Computed values

When Mg4BaGeAs2 [P63/mmc] is calculated with r²SCAN+rVV10, the density is 3.84 g/cm³, the energy above competing phases is 9 meV/atom and the cohesive energy is 3.30 eV/atom.
When cryolite-type CuNa3F6 is calculated with r2SCAN, the density is 3.43 g/cm³, the energy above competing phases is -60 meV/atom and the cohesive energy is 3.77 eV/atom.
When CrLiF3 [Cmmm] is calculated with r2SCAN, the density is 4.08 g/cm³, the energy above competing phases is 553 meV/atom and the cohesive energy is 3.93 eV/atom.
When α-YC2 is calculated with r2SCAN, the density is 4.49 g/cm³, the energy above competing phases is 53 meV/atom, the cohesive energy is 6.81 eV/atom and the states at Fermi level is 0.25 per eV per atom. When it is measured, the density is 4.528 g/cm³ (CaC2 type) and the cohesive energy is 6.81 eV per atom (tetragonal, atomization energy from thermochemical data at 298 K).
When Ca2Tl2O5 [Cmcm] is calculated with PBE, the density is 7.23 g/cm³, the energy above competing phases is 17 meV/atom and the cohesive energy is 4.27 eV/atom.
When Ir4ThB4 [P42/n] is calculated with r2SCAN, the density is 14.71 g/cm³, the energy above competing phases is 4 meV/atom, the cohesive energy is 7.21 eV/atom and the states at Fermi level is 0.30 per eV per atom.
When B-type Y2O3 is calculated with PBE, the density is 5.37 g/cm³, the energy above competing phases is 48 meV/atom and the cohesive energy is 7.08 eV/atom. As measured, Y2O3 (C2/m) has a density of 5.43 g/cm³ (monoclinic). As measured, Y2O3 (cubic, Ia-3) has a cohesive energy of 7.27 eV per atom (atomization enthalpy at 298 K, thermochemical cycle).
We ran r2SCAN on ReZnF6 [P4/m] and found that its density is 5.09 g/cm³, its energy above competing phases is 81 meV/atom and its cohesive energy is 4.13 eV/atom.
When Ru3MnBa2As4 [P4/nmm] is calculated with r2SCAN, the density is 7.05 g/cm³, the energy above competing phases is 1 meV/atom, the cohesive energy is 4.62 eV/atom and the states at Fermi level is 0.27 per eV per atom.
When PdY4Br5 [C2/m] is calculated with optB86b-vdW, the density is 4.92 g/cm³, the energy above competing phases is 44 meV/atom and the states at Fermi level is 0.65 per eV per atom.
We ran PBE on AuYSi [P63mc] and found that its density is 8.37 g/cm³, its energy above competing phases is -71 meV/atom, its cohesive energy is 4.78 eV/atom and its states at Fermi level is 0.45 per eV per atom.
We ran PBE on NiO [Fm-3m] and found that its density is 6.73 g/cm³, its energy above competing phases is 209 meV/atom and its cohesive energy is 4.57 eV/atom. In experiments on it, the density is 6.808 g/cm³ (bunsenite) and the cohesive energy is 915 kJ/mol (heats of formation).